Calculated properties

We ran LAK on r²SCAN geometries on the 96 O atoms in amorphous InGaZnO4 of low density (4.75 g/cm³) (defect-free, quenched sample 7) (remark: such values missed their lab check; a learned potential made the glass) and found that its mean absolute ¹⁷O quadrupolar coupling constant C_Q over all sites is 3.88 MHz, its average magnitude of C_Q(¹⁷O) for the 66 O atoms bonded to 3 metals is 4.40 MHz and its average magnitude of C_Q(¹⁷O) for the 30 O atoms bonded to 4 metals is 2.74 MHz.